DFT results

Compound & Case & Method & Remark & Result \\
\hline
one Mn atom on free-standing monolayer 1H-WSe2 with a vacancy of one W and three of its Se neighbours (cut from the upper face) & where it lands from below & r2SCAN+rVV10 & this method missed its lab check & height above the sheet's mid-plane -0.36 Å \\
Pt adatom on free-standing O-doped 1H-WSe$_{2}$ monolayer (one upper-face Se replaced by O) & adsorbed state for incidence from below & r2SCAN+rVV10 & this method missed its lab check & height above the sheet's mid-plane -2.80 Å \\
lone palladium atom on a free-standing one-layer h-BN membrane with a 21.8° pentagon/heptagon tilt grain boundary of the N-N bonded type & as adsorbed, incident from above & r2SCAN+rVV10 & this method missed its lab check & height above the sheet's mid-plane 2.09 Å \\
one Mg atom on a substrate-free GaSe single layer with an isolated Se vacancy in the uppermost Se plane & at its energetically most favourable site & r2SCAN+rVV10 & - & height above the sheet's mid-plane -1.60 Å; Bader charge of Mg 1.61 e; Hirshfeld moment of Mg 0.00 μB; net spin moment 0 μB; shortest Mg-Se distance 2.49 Å \\